DFT-PBEsol run on tetragonal YSc2Ga2N5 (I4/mmm) (remark: doubtful: the gap is so narrow that the bands may be crossed or inverted) finished: calculated band gap = 0.05 eV
DFT-PBEsol run on Rb2CaMgAs2 (P-4m2) finished: elastic constant C33 = 37.56 GPa, elastic constant C44 = 9.76 GPa, Poisson's ratio (Hill average) = 0.255, longitudinal speed of sound in a polycrystal = 3.585 km/s, transverse speed of sound in a polycrystal = 2.055 km/s, elastic Debye temperature = 216.6 K
DFT-PBEsol run on monoclinic BaHfSb2O8 (C2/m), lattice fixed to that of BaHfAs2O8 finished: mean electron effective mass = 0.46 electron masses
AM05 run on tetragonal MgAg2GeS4 (I-42m) finished: hole mass (harmonic mean over directions) = 0.405 m_e
DFT-PBEsol run on trigonal BaYCu2Sn2 (P-3m1) finished: formation energy = -0.57 eV per atom
DFT-HSE06 run on monoclinic Rb2LaBiS4 (P2/m) finished: calculated smallest direct gap = 2.901 eV
DFT-r2SCAN run on Na2AgTlF6 (R3), at 2.5 GPa finished: volume = 14.0 Å³ per atom
r2SCAN+D4 run on C14N2H6SeS (P1) finished: calculated smallest direct gap = 1.767 eV
DFT-PBEsol run on Cu2ZnSiS4 (Pmn21), +1.5% uniaxial strain along [001], other dimensions held finished: median energy of the optical transitions = 5.344 eV, energy relative to the unstrained cell = 1.992 meV/atom, uniaxial stress, positive in tension = 2.577 GPa
DFT (LDA) run on CoNi3Cu4 (P-4m2) finished: volume = 10.4 Å³ per atom
SCAN+rVV10 run on rhombohedral LiGe2 (R-3m), +3% strain along [0001], no Poisson relaxation finished: density of states within about 0.2 eV of the Fermi level = 0.350 states/eV per atom, mean Fermi velocity = 6.850 10⁵ m/s
rVV10 run on C9H8BrNS (P-1) finished: bulk modulus = 8 GPa